First-principles data

When a free-standing (110) film of 4 cation layers cut from rutile (P42/mnm) TiO2 (2×1 cell, with 2 NH3 taken up on each face per 38 Å² cell) is calculated with LDA on r2SCAN+rVV10 geometries (remark: not checked against measurements; these methods wrongly put other TiO2 phases below rutile), the formation energy from bulk rutile (P42/mnm) and free NH3 molecules at 0 K is -46.6 meV per cation.